DFT results

K₂BiTaO₆ in R3̄m, gap: HSE06, wavelength: 589, thickness: 500 / an independent-particle absorption spectrum (r2SCAN, shifted to HSE06's gap) / computed height of the onset of absorption above the band gap: 0.60 eV / spread of the onset of absorption between polarisations: 0.29 eV / absorption coefficient at 589 nm: 5.59 per μm / limiting solar efficiency of a film 500 nm thick: 19.4 % / refractive index at 589 nm: 2.45 / birefringence at 589 nm: 0.145
Lu₂CdSe₄ in Fd3̄m, gap: G0W0, wavelength: 589, thickness: 500 / an independent-particle absorption spectrum (r2SCAN+rVV10, shifted to G0W0's gap) / computed height of the onset of absorption above the band gap: 0.07 eV / refractive index at 589 nm: 2.63 / birefringence at 589 nm: 0.000
LiSnTeI in P4/mmm, gap: HSE06, wavelength: 589, thickness: 500 / an independent-particle absorption spectrum (r2SCAN+rVV10, shifted to HSE06's gap) / computed height of the onset of absorption above the band gap: 0.03 eV / spread of the onset of absorption between polarisations: 0.37 eV / absorption coefficient at 589 nm: 77.69 per μm / limiting solar efficiency of a film 500 nm thick: 12.2 % / birefringence at 589 nm: 1.662
Li₅Cr₃O₈ in P1, gap: HSE06, wavelength: 589, thickness: 500 / an independent-particle absorption spectrum (r2SCAN+U, shifted to HSE06's gap) / computed height of the onset of absorption above the band gap: 0.00 eV / spread of the onset of absorption between polarisations: 0.00 eV / absorption coefficient at 589 nm: 24.23 per μm / limiting solar efficiency of a film 500 nm thick: 26.5 % / refractive index at 589 nm: 2.52 / birefringence at 589 nm: 0.546
BiAlO₃ in Cm, gap: HSE06, wavelength: 589, thickness: 500 / an independent-particle absorption spectrum (r2SCAN, shifted to HSE06's gap) / computed height of the onset of absorption above the band gap: 0.51 eV / spread of the onset of absorption between polarisations: 0.98 eV / absorption coefficient at 589 nm: 0.00 per μm / limiting solar efficiency of a film 500 nm thick: 0.5 % / refractive index at 589 nm: 2.32 / birefringence at 589 nm: 0.183
MnMo₂O₄ in R3̄m, gap: HSE06, wavelength: 589, thickness: 500 / an independent-particle absorption spectrum (r2SCAN+U, shifted to HSE06's gap) / computed height of the onset of absorption above the band gap: 0.55 eV / refractive index at 589 nm: 2.34 / birefringence at 589 nm: 0.060
scheelite-type potassium perrhenate, gap: HSE06, wavelength: 589, thickness: 500 / an independent-particle absorption spectrum (r2SCAN, shifted to HSE06's gap) / computed height of the onset of absorption above the band gap: 0.16 eV / spread of the onset of absorption between polarisations: 0.03 eV / absorption coefficient at 589 nm: 0.00 per μm / limiting solar efficiency of a film 500 nm thick: 0.0 % / refractive index at 589 nm: 1.87 / birefringence at 589 nm: 0.004; vs expt.: refractive index = 1.643 (tetragonal, at 589 nm)
Cs₃PO₃S in P2₁/m, gap: HSE06, wavelength: 589, thickness: 500 / an independent-particle absorption spectrum (r2SCAN, shifted to HSE06's gap) / computed height of the onset of absorption above the band gap: 0.24 eV / refractive index at 589 nm: 1.78 / birefringence at 589 nm: 0.062
Na₆MgSe₃S in P6₃mc, gap: HSE06, wavelength: 589, thickness: 500 / an independent-particle absorption spectrum (r2SCAN+rVV10, shifted to HSE06's gap) / computed height of the onset of absorption above the band gap: 0.11 eV / spread of the onset of absorption between polarisations: 0.17 eV / absorption coefficient at 589 nm: 0.00 per μm / limiting solar efficiency of a film 500 nm thick: 2.6 % / refractive index at 589 nm: 2.05 / birefringence at 589 nm: 0.015
TlPaS₃ in Pm3̄m, gap: HSE06, wavelength: 589, thickness: 500 / an independent-particle absorption spectrum (r2SCAN+rVV10, shifted to HSE06's gap) / computed height of the onset of absorption above the band gap: 0.00 eV / spread of the onset of absorption between polarisations: 0.00 eV / absorption coefficient at 589 nm: 0.00 per μm / limiting solar efficiency of a film 500 nm thick: 18.8 %
K₃Ca₂Y₃Se₈ in Pm, gap: HSE06, wavelength: 589, thickness: 500 / an independent-particle absorption spectrum (r2SCAN+rVV10, shifted to HSE06's gap) / computed height of the onset of absorption above the band gap: 0.85 eV / spread of the onset of absorption between polarisations: 0.09 eV / absorption coefficient at 589 nm: 0.00 per μm / limiting solar efficiency of a film 500 nm thick: 4.2 % / refractive index at 589 nm: 2.41 / birefringence at 589 nm: 0.090
Rb₄CO₂(C₂O₄)₂ in P2/m, gap: HSE06, wavelength: 589, thickness: 500 / an independent-particle absorption spectrum (r2SCAN, shifted to HSE06's gap) / computed height of the onset of absorption above the band gap: 1.48 eV / spread of the onset of absorption between polarisations: 0.56 eV / absorption coefficient at 589 nm: 0.00 per μm / limiting solar efficiency of a film 500 nm thick: 0.0 % / refractive index at 589 nm: 1.56 / birefringence at 589 nm: 0.264
LuAgF₄ in I4/mcm, gap: HSE06, wavelength: 589, thickness: 500 / an independent-particle absorption spectrum (r2SCAN, shifted to HSE06's gap) / computed height of the onset of absorption above the band gap: 1.25 eV / spread of the onset of absorption between polarisations: 0.88 eV / absorption coefficient at 589 nm: 0.00 per μm / limiting solar efficiency of a film 500 nm thick: 0.0 % / refractive index at 589 nm: 1.62 / birefringence at 589 nm: 0.007
Cs2TiS3 in Cmcm, gap: HSE06, wavelength: 589, thickness: 500 / an independent-particle absorption spectrum (r2SCAN+rVV10, shifted to HSE06's gap) / computed height of the onset of absorption above the band gap: 0.00 eV / spread of the onset of absorption between polarisations: 0.98 eV / absorption coefficient at 589 nm: 0.00 per μm / limiting solar efficiency of a film 500 nm thick: 17.8 % / refractive index at 589 nm: 2.56 / birefringence at 589 nm: 0.783
HgO (mercury(II) oxide) in P4₂/ncm, gap: HSE06, wavelength: 589, thickness: 500 / an independent-particle absorption spectrum (r2SCAN, shifted to HSE06's gap) / computed height of the onset of absorption above the band gap: 0.99 eV / spread of the onset of absorption between polarisations: 0.49 eV / absorption coefficient at 589 nm: 0.00 per μm / limiting solar efficiency of a film 500 nm thick: 3.9 % / refractive index at 589 nm: 2.37 / birefringence at 589 nm: 0.050; vs expt.: HgO (montroydite, Pnma): size of the birefringence = 0.28 (at 671 nm, greatest minus least index, Li light); HgO (montroydite, orthorhombic, Pnma): refractive index = 2.5 (at 589 nm, single value)
Cs₂AgP in Cmcm, gap: HSE06, wavelength: 589, thickness: 500 / an independent-particle absorption spectrum (PBE, shifted to HSE06's gap) / computed height of the onset of absorption above the band gap: 0.31 eV / spread of the onset of absorption between polarisations: 0.58 eV / absorption coefficient at 589 nm: 2.75 per μm / limiting solar efficiency of a film 500 nm thick: 23.0 %
LuMoO₄(OH) in P2₁/c, gap: HSE06, wavelength: 589, thickness: 500 / an independent-particle absorption spectrum (r2SCAN, shifted to HSE06's gap) / computed height of the onset of absorption above the band gap: 0.07 eV / refractive index at 589 nm: 2.09 / birefringence at 589 nm: 0.066
KCoO₂ in I4̄2d, gap: HSE06, wavelength: 589, thickness: 500 / an independent-particle absorption spectrum (r2SCAN+U, shifted to HSE06's gap) / computed height of the onset of absorption above the band gap: 0.01 eV / refractive index at 589 nm: 2.12 / birefringence at 589 nm: 0.073
Li₂Sn₃O₇ in C2/m, gap: HSE06, wavelength: 589, thickness: 500 / an independent-particle absorption spectrum (r2SCAN+rVV10, shifted to HSE06's gap) / computed height of the onset of absorption above the band gap: 0.24 eV / spread of the onset of absorption between polarisations: 0.50 eV / absorption coefficient at 589 nm: 0.00 per μm / limiting solar efficiency of a film 500 nm thick: 0.0 % / refractive index at 589 nm: 1.88 / birefringence at 589 nm: 0.120
La4Sn2BrCl3 in P3m1, gap: HSE06, wavelength: 589, thickness: 500 / an independent-particle absorption spectrum (r2SCAN+rVV10, shifted to HSE06's gap) / computed height of the onset of absorption above the band gap: 0.41 eV / refractive index at 589 nm: 3.03 / birefringence at 589 nm: 2.017
Pb₂O₃ (lead sesquioxide) in R3̄c, gap: HSE06, wavelength: 589, thickness: 500 / an independent-particle absorption spectrum (r2SCAN, shifted to HSE06's gap) / computed height of the onset of absorption above the band gap: 0.30 eV / spread of the onset of absorption between polarisations: 0.07 eV / absorption coefficient at 589 nm: 0.00 per μm / limiting solar efficiency of a film 500 nm thick: 3.5 % / refractive index at 589 nm: 2.43 / birefringence at 589 nm: 0.074
ZnBe4O5 in P21, gap: HSE06, wavelength: 589, thickness: 500 / an independent-particle absorption spectrum (r2SCAN, shifted to HSE06's gap) / computed height of the onset of absorption above the band gap: 0.03 eV / spread of the onset of absorption between polarisations: 0.10 eV / absorption coefficient at 589 nm: 0.00 per μm / limiting solar efficiency of a film 500 nm thick: 0.0 % / Abbe number: 78.8
Li₃FeNbO₅ in Cm, gap: HSE06, wavelength: 589, thickness: 500 / an independent-particle absorption spectrum (r2SCAN+U, shifted to HSE06's gap) / computed height of the onset of absorption above the band gap: 1.01 eV / absorption coefficient at 589 nm: 0.00 per μm / limiting solar efficiency of a film 500 nm thick: 6.4 % / refractive index at 589 nm: 2.20 / birefringence at 589 nm: 0.144
RbNa2BO3 in Pmmn, gap: G0W0, wavelength: 589, thickness: 500 / an independent-particle absorption spectrum (r2SCAN, shifted to G0W0's gap) / computed height of the onset of absorption above the band gap: 0.99 eV / refractive index at 589 nm: 1.53 / birefringence at 589 nm: 0.034
SrPb₂(PF₆)F₅ in P1, gap: HSE06, wavelength: 589, thickness: 500 / an independent-particle absorption spectrum (r2SCAN+rVV10, shifted to HSE06's gap) / computed height of the onset of absorption above the band gap: 0.34 eV / spread of the onset of absorption between polarisations: 0.10 eV / absorption coefficient at 589 nm: 0.00 per μm / limiting solar efficiency of a film 500 nm thick: 0.0 % / refractive index at 589 nm: 1.63 / birefringence at 589 nm: 0.018
CsAuTe in Pmma, gap: HSE06, wavelength: 589, thickness: 500 / an independent-particle absorption spectrum (r2SCAN+rVV10, shifted to HSE06's gap) / computed height of the onset of absorption above the band gap: 0.52 eV / spread of the onset of absorption between polarisations: 0.75 eV / absorption coefficient at 589 nm: 0.08 per μm / limiting solar efficiency of a film 500 nm thick: 13.1 % / refractive index at 589 nm: 2.80 / birefringence at 589 nm: 1.066
triclinic CaGe₂O₅, gap: G0W0, wavelength: 589, thickness: 500 / an independent-particle absorption spectrum (r2SCAN, shifted to G0W0's gap) / computed height of the onset of absorption above the band gap: 0.44 eV / refractive index at 589 nm: 1.80 / birefringence at 589 nm: 0.042
AlSiTe3 in R-3, gap: HSE06, wavelength: 589, thickness: 500 / an independent-particle absorption spectrum (r2SCAN+rVV10, shifted to HSE06's gap) / computed height of the onset of absorption above the band gap: 0.29 eV / spread of the onset of absorption between polarisations: 0.08 eV / absorption coefficient at 589 nm: 1.10 per μm / limiting solar efficiency of a film 500 nm thick: 18.9 % / refractive index at 589 nm: 3.83 / birefringence at 589 nm: 0.871
YBeScO₄ in Pnma, gap: HSE06, wavelength: 589, thickness: 500 / an independent-particle absorption spectrum (r2SCAN, shifted to HSE06's gap) / computed height of the onset of absorption above the band gap: 0.18 eV / refractive index at 589 nm: 1.89 / birefringence at 589 nm: 0.055
Pb₂Hg₄CdF₁₀ in I4/mmm, gap: HSE06, wavelength: 589, thickness: 500 / an independent-particle absorption spectrum (r2SCAN, shifted to HSE06's gap) / computed height of the onset of absorption above the band gap: 0.95 eV / refractive index at 589 nm: 2.02 / birefringence at 589 nm: 0.292
Sr₃SnSe₄ in R3m, gap: HSE06, wavelength: 589, thickness: 500 / an independent-particle absorption spectrum (r2SCAN+rVV10, shifted to HSE06's gap) / computed height of the onset of absorption above the band gap: 0.14 eV / refractive index at 589 nm: 3.18 / birefringence at 589 nm: 0.068
K₂CuAuBr₆ in P2₁/c, gap: HSE06, wavelength: 1550, thickness: 500 / an independent-particle absorption spectrum (r2SCAN+rVV10, shifted to HSE06's gap) / computed height of the onset of absorption above the band gap: 0.06 eV / refractive index at 1550 nm: 4.58 / birefringence at 1550 nm: 3.770